Calculated properties

| crystal | space group | case | theory | remark | result | measured |
|---|---|---|---|---|---|---|
| InB3N4 | Imm2, no. 44 | - | rVV10 | - | V/N 11.7 Å³ per atom | - |
| rutile GeO2 | P4_2/mnm, no. 136 | - | PBE+D3 | doubtful: it includes the strain energy of another functional's geometry | total energy with respect to the P3221 structure -46.85 meV atom⁻¹ | - |
| CsCl-type RuAl | - | - | DFT-PBEsol | without LO-TO splitting | highest phonon wavenumber at q = 0 (without LO–TO splitting) 322 cm⁻¹ | - |
| InP | - | -3% equibiaxial strain in (001) | DFT-PBE | - | theoretical min. direct gap 0.714 eV | unstrained InP (sphalerite, F-43m): band gap 1.35 eV (at Γ) |
| Pt2SnS2Te3Se | - | nanosheet, uniaxial strain εxx = +2.4%, x ∥ shortest lattice vector | PBE0@PBE | doubtful | ionisation energy 6.06 eV | - |
| full-Heusler Mn2VSi | - | - | DFT-PBEsol | - | bulk modulus K 252 GPa | - |
| Sn3CuAu2 | P-3m1, no. 164 | under uniaxial strain of +2% in the [1-100] direction | PET-OMat-S (machine-learned potential) | - | strain-induced change in total energy 1.634 meV atom⁻¹; σ_uniaxial (tensile > 0) 1.111 GPa | - |
| ordered Zr0.5Ti0.5Si | Pmm2, no. 25 | - | DFT-PBE | doubtful | distance from Ti to its farthest first-shell neighbor 3.061 angstrom | - |